Q: What does rev-vdW-DF2 give for V2S5 (Pmmn)?
A: The theoretical band gap is 0.37 eV.

Q: What does r²SCAN give for CaMg (Pm-3m) (remark: doubtful)?
A: The mean Fermi velocity is 6.000 10⁵ m/s and the Poisson's ratio (Hill average) is 0.242.